Simulation summary

Crystal, Symmetry, System, Method, Remark, Result
AbC AcB-stacked antiparallel bilayer PtSe2, -, "under a vertical pressure of 1 GPa, sites lettered from the bottom, anions in capitals", optB86b-vdW, not checked against measurements; sensitive to the choice of valence shells, interlayer distance between facing atomic planes 2.688 angstrom
"Hf(OiPr)4 adsorbed on Si(100)-(2×1), with one OH and one H on each dimer, and every OH on the same side of the row", -, "coverage 0.42 per nm², intact", rev-vdW-DF2//r2SCAN+rVV10, "not checked against measurements; counts from the monomer, though the vapour can be largely dimers", adsorption energy (negative if bound) -1.29 eV
pristine GaN(10-10), -, "Cl atom (bonded to Ga of the surface) of the adsorbed product of the step MoO2Cl2 → MoO2Cl* + Cl*, coverage 1.01 per nm²", r2SCAN+rVV10, the product may have lower forms, adsorbate–surface Cl–Ga bond length 2.15 angstrom; height relative to the topmost heavy atom of the surface before adsorption 2.1 angstrom
the gas-phase ion-pair formation e⁻ + SiMe3(OPh) → SiMe2(OPh)⁺ + CH3⁻ + e⁻, -, -, PBE0-D3(BJ)//ωB97X-D3(BJ), not checked against measurements, thermochemical threshold at 0 K 10.01 eV
amorphous InGaZnO4 quenched at 270 K/ps, -, "O atom (bonded to 1 In, 2 Ga and 1 Zn; 3.84 Å from the defect) at an O vacancy holding two H (charge +2; as one H on metal and a hydroxyl; the missing O was bonded to 3 Zn; nearest metals Zn at 1.8 Å, Zn at 2.2 Å, Zn at 2.5 Å, Zn at 3.2 Å and In at 3.7 Å)", r2SCAN, such values missed their lab check; a learned potential made the glass, C_Q(¹⁷O) 3.50 MHz; EFG tensor asymmetry 0.37
reaction of RuCl2(CO)3 with Si2H6 to form Ru(SiH3)Cl(CO)3 and SiH3Cl in the gas phase, -, -, ωB97X-D3(BJ), -, R_Ru–Cl (reacting bond in reactant 1) 2.31 angstrom; Mayer bond order of the reacting Ru-Cl bond in the first reactant 0.95; Hirshfeld atomic charge on ruthenium in reactant 1 0.39 e; interatomic distance of the second reactant's Si–Si bond involved in the reaction 2.33 angstrom; Mayer bond order of the reacting Si–Si bond in the second reactant 0.95; Hirshfeld charge of the reacting Si atom in the second reactant 0.2 e
gaseous BH(OH), -, name: hydrido(hydroxo)boron, PBE0-D3(BJ)//ωB97X-D3(BJ), not checked against measurements, first vertical ionization energy 8.54 eV; IP_ad 7.09 eV; electron affinity E(optimized neutral) − E(optimized anion) -0.06 eV; anion VDE 0.22 eV
hydroxylated bixbyite In2O3(111) (3.4 bridging OH per nm²) with adsorbed BCl3, -, "coverage 0.56 per nm², intact", r2SCAN+rVV10, -, "total Bader charge summed over the adsorbate atoms, net of nuclear charge 0.02 e; adsorption-induced vacuum level shift 0.75 eV"
gaseous SiF3O, -, name: trifluorosiloxy radical, r2SCAN-D4//ωB97X-D3(BJ), -, IP_ad 12.60 eV
wurtzite Al0.83Sc0.17N with 2.08% Y on the cation sublattice, -, "stress-free, one quasi-random Al39Sc8YN48 cell", LDA, -, c-axis longitudinal speed of sound under open-circuit conditions 9.44 km s⁻¹
the aqueous cleavage of the Si-O bond of SiF3-OGe(OH)3 (a cluster model of SiGe's oxide) by H3PO4, -, "3 further explicit waters, etchant at 1 mol/L, an alternative to the lowest path found, associative path", r2SCAN-D4/SMD//B3LYP-D4, this method missed its lab check, Gibbs energy of activation at 25 °C taken as the largest increase from the reactants or any preceding minimum 41.2 kJ/mol
gaseous Ru(OH), -, name: hydroxoruthenium, ωB97M-V//ωB97X-D3(BJ), "not checked against measurements; unsure, as CCSD(T) disagrees; not a one-electron transition, so may not be a spectrum's first strong band", vertical electron affinity EA_v 0.72 eV
wurtzite AlN with Zn on 8.33% of the cation sites and V on 4.17% of the cation sites, -, "stress-free, one quasi-random Al42Zn4V2N48 cell", LDA, the same calculation in r2SCAN+rVV10 missed its lab check, kt2 (electromechanical coupling) 6.9 %
Cu, "Fm-3m, no. 225", Ag_Cu at the (111) extrinsic stacking fault, r2SCAN, -, "Bader charge on Ag at the site closest to the fault plane -0.17 e; nearest-neighbour distance of Ag at the site closest to the fault plane 2.584 angstrom; Bader charge on Ag in the bulk-like region far from the fault -0.17 e; Ag nearest-neighbour distance far from the fault plane 2.584 angstrom; defect relaxation volume away from the fault, in the bulk-like region 6.3 Å³"
Co grown pseudomorphically on Ni(100), -, -, PBEsol, the same calculation in r2SCAN+rVV10 missed its lab check on wetting, "differential formation energy per atom of monolayer 1, unstrained bulk metal reference (wetting if negative) 0.15 eV; change in surface energy on adding the first monolayer, relative to the bulk metal 0.40 J/m2; −E_ads per atom for the first monolayer, relative to free atoms (positive = bound) 5.67 eV; subsurface burial energy of the first monolayer, per atom (negative if burial is favored) -0.21 eV"
the gas-phase reaction cyclo[CH2CH2CH2CH2CHCH] → cyclo[CH2CH2CHCH2CHCH] + H, -, -, ωB97M(2)//PBE0-D3(BJ), not checked against measurements, ΔH_298K of reaction 415.2 kJ/mol
"cleavage of hydrogen from surface-bound CH3CH(CH3)NH2, with CH3CH(CH3)NH and H both staying adsorbed, on θ-CuAl2(001) terminated by aluminum", -, -, RPBE//rev-vdW-DF2, -, "forward barrier E_a,fwd, referenced to the adsorbed reactant 0.98 eV; transition-state energy referenced to the vapor-phase reactant 0.45 eV"
V2N, P-31m, "W on V's site, rich limits set by the pure elements or spontaneous vacancies, ignoring other compounds", PBEsol on r2SCAN geometries, not checked against measurements, "W impurity formation energy in the V-rich limit, referenced to bulk W 1.28 eV; W impurity formation energy in the N-rich limit, referenced to bulk W -0.41 eV"
step in which adsorbed Al(C2H5)2 and adsorbed TiI4 react to give adsorbed Al(C2H5)2I and adsorbed TiI3 on Al-terminated Al3Ti(110), -, -, r2SCAN+rVV10//rev-vdW-DF2, "the same calculation in rev-vdW-DF2 missed its lab check; may include the slab's own magnetism; the saddle is only one stage's, and another may be higher; DFT didn't follow the whole path", barrier height from the separately adsorbed reactants 0.20 eV
a-Al2O3 between two W(110) contacts (6.2 extra O/nm²), -, W atom (bonded to 1 O at 2.11 Å and 10 W at 2.63 to 3.19 Å; in the electrode's outer plane) in a stack, r2SCAN, "one small model of the interface; the stack has a lower, rebuilt form", Bader charge on W in the ground state 0.23 e
hydroxylated α-cristobalite SiO2(101) with 4.9 single silanols per nm², -, "reaction O-SiH(NMe2)2* + H → O-Si(NMe2)2* + H2 (hydrogen abstraction by a radical; following O-H* + SiH(NMe2)3 → O-SiH(NMe2)2* + HNMe2; the grafted Si is bonded to one O of the surface), 1.63 nm² cell", transition-state theory on ωB97M-V//r2SCAN+rVV10 with a CCSD(T) cluster correction, not checked against measurements, "common logarithm of the barrier-crossing frequency per free site, in s⁻¹, from the gas at 1 Torr and 100 °C 3.2; common logarithm of the barrier-crossing frequency per free site, in s⁻¹, from the gas at 1 Torr and 200 °C 3.7; common logarithm of the barrier-crossing frequency per free site, in s⁻¹, from the gas at 1 Torr and 300 °C 4.1; common logarithm of the barrier-crossing frequency per free site, in s⁻¹, from the gas at 1 Torr and 400 °C 4.4"
gaseous Fe(CO)2(NO), -, name: dicarbonyl(nitrosyl)iron, r2SCAN-D4//ωB97X-D3(BJ), not checked against measurements, first vertical ionization energy 8.00 eV; IP_ad 7.69 eV; vertical electron affinity EA_v 1.60 eV
O vacancy near the SiO2/4H-SiC(11-20) interface, -, "4.7 Å into the amorphous SiO2 from interface 2, at a site bonded to 2 Si, Fermi level at the VBM of 4H-SiC, against O2 molecules", HISS, one site in one model; not converged with the cell's size; not checked against measurements, defect formation energy E_f for q = +2 3.19 eV
gas-phase dissociative electron attachment e⁻ + GaMe3(OH2) → GaMe3⁻ + H2O, -, -, B2GP-PLYP-D3(BJ)//ωB97X-D3(BJ), not checked against measurements, thermochemical threshold at 0 K 0.56 eV